Computed values

Yttrium replacing titanium (YTi) in antiperovskite InTi₃N (1 in 24) was studied in DFT (LDA) (remark: doubtful), where its net μ_spin per cell equals 0.011 Bohr magnetons and its maximum atom-resolved spin moment equals 0.001 Bohr magnetons.
A (010)-oriented surface of AlGa₂B₂As₅ [Cm] (7.4 Å film) was studied in hybrid DFT (HSE06), where its computed electronic band gap equals 1.49 eV.